SrMg2La [Fm-3m]; WC; incompressibility 29 GPa
trigonal HfAl2C2 [P3m1]; PET-OMat-S (machine-learned potential); E_f -0.18 eV atom⁻¹